Computed values

Sc$_2$AlSi$_2$ (space group #71), neutral v$_\text{Si}$, 40-atom simulation cell, with respect to the elemental phases / HSE06 (remark: doubtful: it includes the strain energy of another functional's geometry) / defect formation energy 1.9 eV
CuBiSeTe (space group R-3m) / LDA / orientationally averaged effective hole mass (harmonic average) 0.167 m₀
TiCoAgAl (space group #99) / PET-OMat-S (machine-learned potential) / lowest Γ-point phonon frequency excluding acoustic modes (imaginary reported as negative) 101.2 1/cm
TaWCr$_2$ (space group #225), neutral v$_\text{Ta}$, 32-atom simulation cell, with respect to the elemental phases / r2SCAN / defect formation energy 5.0 eV
Zr$_6$IrSb$_2$ (space group #189) / LDA (remark: doubtful: it includes the strain energy of another functional's geometry) / E$_f$ -0.7 eV atom⁻¹
CeCoGe (space group #129) / PBEsol / near-Fermi-level density of states (DOS, window half-width ≈ 0.2 eV) 1.668 states/eV per atom / spin polarization ratio near the Fermi energy 72.80 % / max. atomic spin moment m$_s$ 0.619 Bohr magnetons
VSe2H, neutral Se vacancy in a sheet, 48-atom cell, from the pure elements / PBEsol / defect formation energy 1.8 eV
In$_3$GaAs$_3$Sb (space group #25) / PBEsol / theoretical occupied-unoccupied gap 0.000 eV
BaLa$_2$Zn$_3$(1 1 0) slab (space group #123), d$_{slab}$ = 10.7 Å / PBEsol / theoretical band-gap energy 0.0 eV
CrSbS3 (space group Pnma) / PBEsol+DMFT / largest persistent d-electron local moment in the paramagnet 3.116 Bohr magnetons / largest instantaneous d-shell magnetic moment 3.325 Bohr magnetons
La$_4$Rh$_3$ (space group #220), neutral v$_\text{La}$, 28-atom supercell, La-rich conditions / r2SCAN / defect formation energy 2.9 eV
SrPd$_2$Al(1 0 0) slab (space group #59), d$_{slab}$ = 8.6 Å / HSE03 / vacuum work function 3.4 eV
Sc4CNO2 (space group I4/mmm), (100) surface, 4.5 Å film / vdW-DF-C09 (remark: doubtful: it includes the strain energy of another functional's geometry) / specific surface energy 1.6 J/m²
Ag$_7$AuAl$_6$ (space group #38) / EAM (force field) / highest phonon frequency at q = 0 for the cell used in the calculation 238.0 1/cm
LiYF4 (space group I41/a), neutral Li-on-Y antisite, 24-atom cell / PBEsol0 / total spin moment per cell 2 Bohr magnetons / max. atomic spin moment m$_s$ 0.545 Bohr magnetons
Nb$_6$VPd(1 0 0) slab (space group #139), d$_{slab}$ = 9.1 Å / PBEsol / near-Fermi-level density of states (DOS, window half-width ≈ 0.2 eV) 1.104 states/eV per atom
Cu$_2$SnGeO$_6$ (space group #25) / r2SCAN+D3(BJ) / near-Fermi-level density of states (DOS, window half-width ≈ 0.4 eV) 0.360 states/eV per atom
Sr$_2$ScSbO$_6$ (space group #12), Sn$_\text{Sb}$, 1 out of 4 / r2SCAN / cell length a 9.873 angstrom / length of lattice vector b 5.702 angstrom / c-axis lattice parameter 5.738 angstrom / average distance from the impurity site to the 6 nearest atoms 2.044 angstrom / relative change in volume per atom 0.985 %
Pt$_6$Cu$_5$Sb (space group #71) / PBEsol / volume 14 Å³ per atom
CuGe$_2$As$_3$ (space group #44) / r2SCAN-L (remark: doubtful: it includes the strain energy of another functional's geometry) / E$_f$ 0.0 eV atom⁻¹
SnGe$_{13}$ (space group #160), neutral v$_\text{Ge}$ (site 13 of 13), calculated in a cell of 42 atoms / HSE06 (remark: doubtful: the cell isn't fully relaxed) / theoretical occupied-unoccupied gap 0.000 eV / total spin moment per cell 0.500 Bohr magnetons / max. atomic spin moment m$_s$ 0.077 Bohr magnetons
CsVS$_3$ (space group #2) / MACE-MPA-0 (machine-learned potential) (remark: doubtful: it relaxed to a cell whose proportions differ from the given one's by over 8%) / arithmetic mean of the Voigt and Reuss shear moduli 8.62 GPa / VRH-averaged elastic modulus E 22.83 GPa / Poisson's ratio (Hill) 0.325
MgYPdAu(1 1 0) slab (space group #216), d$_{slab}$ = 11.9 Å / rMS-RPBEl / vacuum work function 3.2 eV
TiPtCoCu (space group P21/m) / PET-OMat-S (machine-learned potential) / volume 13 Å³ per atom